Simulation summary

Within r2SCAN, Zr3P2S2 in Cmmm is found to have a shear modulus of 64 GPa and a Young's modulus of 159 GPa.

Cs<sub>2</sub>LaSmS<sub>4</sub> in Pmma was studied in r2SCAN (remark: 4f moments left out), where its magnetic moment equals 0.0 μB/atom.

NaNpO<sub>4</sub> in Cmmm was studied in r2SCAN, where its volume equals 14 Å³/atom.

Measurements on TaN (phase not stated) find a formation enthalpy of -252.4 kJ/mol (298 K). TaN in P-62m was studied in r2SCAN, where its formation energy equals -1.4 eV/atom.

Within r2SCAN, La<sub>2</sub>YTaO<sub>5</sub>Se<sub>2</sub> in Cmcm is found to have a volume of 19 Å³/atom.

NaLa<sub>2</sub>NS<sub>2</sub> in P-3m1 was studied in r2SCAN, where its bulk modulus equals 61 GPa.

H in an interstitial position (H<sub>i</sub>) in NiGe<sub>64</sub> in R-3m was studied in the study of a defect (r2SCAN, against HSE06's band edges), where its defect's formation energy in mid-gap, under the growth that favours it equals 1.65 eV.

Experiment gives Hf3N4 (phase not stated) a bulk modulus of 227 GPa. Hf<sub>3</sub>N<sub>4</sub> in R-3m was studied in r2SCAN, where its bulk modulus equals 210 GPa.

Within r2SCAN (on a learned potential's structures, which DFT didn't relax again where its forces were small, with any size correction from that potential's own relaxations), Nd<sub>2</sub>SiO<sub>5</sub> in C2/c (ion: Cu, by: interstitial, directions: 1) is found to have a migration barrier for interstitial Cu along the easiest path of 0.76 eV.

VGeSi in P4/nmm was studied in r2SCAN, where its magnetic moment equals 0.0 μB/atom.

Measurements on PtGeSe (Pca21) find a density of 10.52 g/cm³ (orthorhombic, X-ray density). Within r2SCAN+rVV10, PtGeSe in Pca2<sub>1</sub> is found to have a density of 10.45 g/cm³, an energy above competing phases of -201 meV/atom and a cohesive energy of 4.92 eV/atom.

Within r2SCAN, a (21-30) slab of MgZn<sub>2</sub>O<sub>3</sub> in P6<sub>3</sub>mc is found to have a surface energy of 1.3 J/m2.